Simulation summary

Au2HfS3 (No. 9) by PET-OMat-S (machine-learned potential) -> modulus of rigidity (Hill average) 4.52 GPa, isotropic Young's modulus in the Voigt–Reuss–Hill (VRH) scheme 10.77 GPa, Poisson's ratio (Hill) 0.191, longitudinal acoustic velocity (polycrystalline average) 1.369 km/s, speed of sound (shear waves, polycrystal) 0.846 km/s, Debye temperature Θ_D from the average sound velocity 90.13 K